DFT-r2SCAN run on SiO2/Si(001) interface (model 3), Si dangling bond (backed by three Si, a centre of the Pb family) near the interface, 0.9 Å into the Si from interface 1, total charge 0, reaction: Si• + H2 → Si-H + H (remark: one path at one site in one model; the released atom ends up bonded, not free; the same calculation in HSE06 missed its lab check) finished: energy of the initial state relative to the neutral dangling bond alone and H2 in the gas = 0.06 eV, energy of the transition state relative to the neutral dangling bond alone and H2 in the gas = 1.20 eV, energy of the final state relative to the neutral dangling bond alone and H2 in the gas = 0.54 eV, reaction energy from separated reactants to separated products = 1.22 eV
HSE06 + one-dimensional multiphonon theory run on GaN, arsenic replacing gallium, net magnetization 1 μB (q = +1), 0 μB (q = 0) (remark: one charge is never the lowest (negative U); one vibration describes it poorly; from an extrapolated curve; such values missed their lab check badly, and real capture can be far faster) finished: direct multiphonon capture cross-section at 300 K (hole capture at charge 0) = 5e-20 cm², direct multiphonon capture cross-section at 150 K (hole capture at charge 0) = 1.7e-20 cm², direct multiphonon capture cross-section at 450 K (hole capture at charge 0) = 1.6e-19 cm², direct multiphonon capture coefficient at 300 K (hole capture at charge 0) = 5.1e-13 cm³/s, activation energy of the capture cross-section near 300 K (hole capture at charge 0) = 0.06 eV